DFT results

According to r²SCAN, Na interstitial in a-Y₂O₃ (charge +1, mean over cells) (remark: not checked against measurements; a learned potential made the glass) has a barrier to diffuse 10 Å from its lowest-energy site of 2.59 eV. At the r2SCAN ΔSCF on r2SCAN+rVV10 geometries level, a Cl atom (in HCl, which has no bond to the surface; bonded to H) of reacted PCl3 (split into Cl2P (on O) and HCl (with H from the slab, with no bond to the surface)) on amorphous Al2O3 with 7.2 OH per nm² (coverage 0.90 per nm²) (remark: its lab check passed, but had no case like this; one small patch, and a learned potential made the glass; the surface is metastable, as it has a lower form; other products may be lower) shows a Cl 2p3/2 binding energy (referenced to the vacuum level of the adsorbate-free surface, calibrated to one measured line) of 206.05 eV.